Calculated properties

At the r2SCAN+rVV10 level, triclinic Tc3Se4F in #2 shows a mean Bader basin volume V_Bader of Tc of 13.2 Å3, a mean Bader basin volume V_Bader of Se of 25.8 Å3 and a mean Bader basin volume V_Bader of F of 15.7 Å3.
According to r²SCAN, hexagonal YPt2In3 in #191 has an E_form of -0.64 eV/atom.
At the r²SCAN level, tetragonal HfZrTiAg in #99 shows a Hf 5d partial density of states at the Fermi level per eV per Hf atom of 0.74, a Zr 4d partial density of states at the Fermi level per eV per Zr atom of 0.99, a Ti 3d partial density of states at the Fermi level per eV per Ti atom of 0.55 and an Ag 4d partial density of states at the Fermi level per eV per Ag atom of 0.035.
According to r²SCAN, orthorhombic NaCuMnSe2S in #63 has a Cu 3d orbital occupancy per atom of 9.6, a copper 3d band centre (filled states only, Fermi level at zero) of -2.60 eV, a Mn 3d orbital occupancy per atom of 5.3, a manganese 3d band centre (filled states only, Fermi level at zero) of -3.46 eV, a Se 4p orbital occupancy per atom of 4.8 and a selenium 4p band centre (filled states only, Fermi level at zero) of -2.92 eV.
At the r2SCAN+rVV10 level, triclinic C14H26CdN2O14S2 in #2 shows an electron effective mass at 14° from the normal to the bc plane of 2.0 m_0 and an effective mass of electrons at an angle of 7° to the crystallographic b axis of 5.1 m_0.
According to r²SCAN, hexagonal Y3Mg3Rh2Cu in #189 has an unscreened Drude plasma frequency ħω_p of 3.40 eV, a minimum unscreened ħω_p over polarizations of 2.87 eV, an energy of the lowest plasmon mode of 12.28 eV, a plasmonic FOM (−Re ε/Im ε) at 633 nm of 0.24, a solar absorptance at zero transmittance of 35 % and a visible light transmittance of a 10 nm film of 24 %.
At the r²SCAN level, tetragonal Cs2TlPaF8 in #119 shows a cell volume per atom of 21.3 Å^3/atom.
According to r2SCAN+U, CoO2 in Pnma has a magnetic moment of 0.00 μB/atom.
At the r²SCAN level, B3 BeTe shows a B/G of 1.39, a compressional wave velocity of 4.82 km s⁻¹, a transverse elastic wave velocity v_t of 2.92 km s⁻¹, an average sound velocity of 3.23 km s⁻¹, a Debye temperature T_D of 340 K and a minimum lattice thermal conductivity of 0.74 W/mK.
According to HSE, monoclinic Ba3BiRuIrO9 in #9 has a computed E_g of 1.51 eV.
At the HSE level, monoclinic CsYScI6 in #5 shows a computed E_g of 1.58 eV.
At the r²SCAN level, tetragonal Mn2Ni9Ga in #123 shows a magnetic moment of 1.00 μB/atom.